In/Ta co-substituted Pca2₁ Hf<sub>0.5</sub>Zr<sub>0.5</sub>O<sub>2</sub> (In on 6.25% of cation sites, Ta on 6.25% of cation sites), stress-free, one quasi-random Hf14Zr14In2Ta2O64 cell by r2SCAN (remark: not checked against measurements) => ⟨ε<sub>∞</sub>⟩ 4.90
RuTi (space group Pm-3m), Co diffusion via vacancies, on Ti's site, paired with a vacancy of Ti by optB86b-vdW on r²SCAN geometries (remark: not checked against measurements) => vacancy–solute binding energy, positive for attraction -0.20 eV
one Ca atom on suspended single-layer 1H-WS<sub>2</sub> with a vacancy cluster of one W plus three nearest-neighbour S atoms, cut from the top face by RPBE on r²SCAN+rVV10 geometries (remark: not checked against measurements; leaving the opening costs more) => crossing barrier from the upper face to the lower face, with the landed adatom as initial state 1.18 eV, E<sub>a</sub> for penetration of the sheet from below, from the landing site 1.09 eV
Ca+Zr co-substituted rocksalt GaN (cation-site fractions: 4.17% Ca, 4.17% Zr), stress-free, one quasi-random Ga44Ca2Zr2N48 cell by HSE06 on r²SCAN+rVV10 geometries (remark: the same calculation in r2SCAN+rVV10 missed its lab check) => energy referenced to the wurtzite polymorph 802.0 meV per formula unit
Ruddlesden-Popper Sr<sub>4</sub>Ti<sub>3</sub>O<sub>10</sub> with 4 Sr replaced by Ca per 2 formula units, lowest arrangement found, stress-free, space group Aea2 by r²SCAN+rVV10 (remark: not checked against measurements; the Ruddlesden-Popper cell can't hold tilts that may lower it) => average Ca–ligand bond length 2.445 Å, shortest Ca–X bond (X = any bonded atom) 2.246 Å, ECoN(Ca) 6.7, largest deviation of Ca from its ideal lattice site 0.17 Å, average Sr–ligand bond length 2.717 Å, shortest Sr–X bond (X = any bonded atom) 2.561 Å
PH3 adsorbed on Si(100)-(2×1), with one H on each dimer atom, coverage 0.85 per nm², intact by rev-vdW-DF2//r²SCAN+rVV10 (remark: not checked against measurements) => electronic adsorption energy ΔE<sub>ads</sub>, exothermic negative -0.21 eV
single interstitial Sn atom in a-InGaZnO<sub>4</sub>, charge +4, Fermi level at mid-gap, mean over cells' lowest sites by PBEsol on r²SCAN geometries (remark: not checked against measurements; a learned potential made the glass) => solution energy relative to bulk Sn -3.48 eV, formation energy with μ_Sn set to the energy of an isolated Sn atom -7.04 eV
the aqueous oxidation of the Si-H bond of Si(AsH2)(SiH3)(OH)-H (a cluster model of silicon with arsenic) by H2O2, 3 further explicit waters, etchant at 1 mol/L, an alternative to the lowest path found, one-step oxidation by r²SCAN-D4/SMD//B3LYP-D4 (remark: this method missed its lab check) => Gibbs free energy barrier at 25 °C (largest rise from the reactants or any preceding minimum) 83.2 kJ/mol
c-C(CCH)CCCHCH/Ir(211) by RPBE//rev-vdW-DF2 (remark: the same calculation in rev-vdW-DF2 missed its lab check) => formation energy w.r.t. CH<sub>4</sub>(g) + H<sub>2</sub>(g) 9.73 eV
Os (space group P6<sub>3</sub>/mmc), free-standing (10-10) nanofilm (thickness 1.9 nm), 16 atomic layers, both faces Os-terminated and cut 0.79 Å above the next layer, 300 K, current along [1-210], by projection on atomic spheres by r2SCAN (remark: magnetic here, unlike the bulk, perhaps spuriously; functionals differ widely on its moments) => G<sub>layer</sub>/G<sub>total</sub> (ballistic, layer 7 from the top) 5.3 %, G<sub>layer</sub>/G<sub>total</sub> (ballistic, layer 8 from the top) 4.8 %
reaction Al(C2H5)3(g) + Ni(CO)4(g) → NiAl(s) + 3 C2H4(g) + 4 CO(g) + 3/2 H2(g) by rev-vdW-DF2 (remark: this method missed its lab check, putting depositions too far uphill) => ΔE<sub>elec</sub> of reaction 4.19 eV, Gibbs free energy of reaction at 200 °C and 1 bar partial pressure of each gas -0.50 eV, Gibbs free energy of reaction at 300 °C and 1 bar partial pressure of each gas -1.35 eV, Gibbs free energy of reaction at 400 °C and 1 bar partial pressure of each gas -2.19 eV
gaseous MoO2F2, 10 Pa in 100 Pa of N2 by unimolecular rate theory on PBE0-D3(BJ) (remark: the same calculation in ωB97M-V missed its lab check on main-group rates) => log10 of the upper limit to the total single-step unimolecular decomposition rate in s⁻¹ at 100 °C -57.9, log10 of the upper limit to the total single-step unimolecular decomposition rate in s⁻¹ at 200 °C -42.2, log10 of the upper limit to the total single-step unimolecular decomposition rate in s⁻¹ at 300 °C -32.2, log10 of the upper limit to the total single-step unimolecular decomposition rate in s⁻¹ at 400 °C -25.2
a-InGaZnO<sub>4</sub> (low density, 5.53 g/cc), O atom (bonded to 1 Ga and 2 Zn; 2.64 Å from the defect) at an O vacancy holding one H (charge -1; as H on metal; the missing O was bonded to 1 In and 2 Ga; nearest metals Ga at 1.6 Å, In at 2.1 Å, Ga at 2.5 Å, Zn at 3.4 Å and In at 3.5 Å) by HSE06 on r²SCAN geometries (remark: such values missed their lab check; a learned potential made the glass; metals trap two of the electrons, and in HSE06 such forms are almost never as stable as charge +1; includes a lasting rearrangement of the glass) => ¹⁷O quadrupole coupling constant (C_Q) 5.67 MHz
OH adsorption complex on O-terminated TiN(111), with the O overlayer continuing the N sublattice at 1 ML and one third of its atoms bonded to H, coverage 1.08 per nm², intact by r²SCAN+rVV10 (remark: an idealized termination; at best metastable, as a reacted form is lower in r2SCAN+rVV10; a bond of the surface opens) => shortest adsorbate–surface O–Ti distance 1.81 Å, largest-magnitude change in O-H bond length on adsorption (signed) -0.012 Å
single boron solute atom on a substitutional site 2.2 Å below the (110) surface of tantalum by BEEF-vdW on rescaled rev-vdW-DF2 geometries (remark: the same calculation in rev-vdW-DF2 missed its lab check on pure metals; a host atom moved far off its site) => substitution energy of B for Ta (B referenced to gas-phase BH<sub>3</sub> minus 3/2 H<sub>2</sub>, Ta to solid Ta) 0.29 eV, segregation energy ΔE<sub>seg</sub> referenced to a like site 4.6 Å beneath the surface (negative values favour this site) -0.65 eV
amorphous In-Ga-Zn oxide (In:Ga:Zn = 2:1:2), In atom (bonded to 5 O at 2.10 to 2.32 Å), defect-free, quenched sample 1 by LAK on r²SCAN geometries (remark: such values missed their lab check, which had only other elements; a learned potential made the glass) => nuclear quadrupole interaction constant C_Q(¹¹⁵In) 192 MHz
I-loss channel forming RhI<sub>2</sub>⁻ in DEA to gaseous RhI<sub>3</sub> by ωB97M-V//ωB97X-D3(BJ) (remark: not checked against measurements; unsure, as CCSD(T) disagrees; includes a large, rough spin-orbit shift; a ground state's spin is unsure) => thermochemical threshold at 0 K -2.32 eV
gas-phase reaction NCCHO → HCO + CN by CCSD(T)//PBE0-D3(BJ) (remark: not checked against measurements; a large T1 diagnostic) => reaction enthalpy at 298 K 428.2 kJ/mol
wurtzite AlN doped with 41.7% Sc on the cation sites, stress-free, one quasi-random Al28Sc20N48 cell, lowest unconstrained path found for polarization reversal in 48 formula units by r²SCAN+rVV10 (remark: not checked against measurements; its saddle is one of uniform reversal) => polarisation switching barrier 37.7 meV per formula unit
gas-phase dissociative electron attachment e⁻ + As(SiMe3)Cl2 → AsCl2 + SiMe3⁻ by ωB97M-V//ωB97X-D3(BJ) (remark: not checked against measurements) => thermochemical threshold at 0 K 1.88 eV
fcc Al(111) with 8.1 O atoms per nm², deposited at random and annealed, mean of 2 samples, 111 Å² surface cell by PBEsol + Boltzmann transport (remark: the same calculation in r2SCAN missed its lab check) => diffusivity of surface scattering, 1 - p (0 if perfectly specular) 0.911, Δρ·d per surface, thick-film limit 8.14 μΩ cm nm
initially bare Si0.5Ge0.5(100), with buckled dimers (p(2×2)), after adsorbing 6.5 Br per nm², removal of one surface atom as GeBr4(g), 1.23 nm² cell by HSE06//r²SCAN+rVV10 (remark: not checked against measurements; an upper bound; one random arrangement of the alloy) => lowest removal energy found among the sites, with any ligands supplied by the surface 6.04 eV
adsorbed In cluster of size n = 6 on W(110), lowest form found, unreacted with the surface by RPBE (remark: the same calculation in r2SCAN+rVV10 missed its lab check; a larger cell may hold a lower, longer shape) => cluster binding energy per atom vs. separated adatoms on the surface (positive = bound) 0.15 eV, E_(N−1) + E<sub>1</sub> − E<sub>N</sub> (adsorbed clusters and isolated adatom) 0.19 eV, average binding energy per atom of the supported cluster, free-atom reference (positive = bound) 2.71 eV, dissociation energy into adsorbed 4-atom and 2-atom clusters 0.26 eV, dissociation energy into adsorbed 3-atom and 3-atom clusters 0.33 eV
an isolated pair of neutral Cl and Cd atoms, lowest electronic state found, spin-unrestricted by scalar-relativistic Hartree-Fock (remark: unlike r2SCAN's) => net number of unpaired spins at a separation of 0.4 Å 3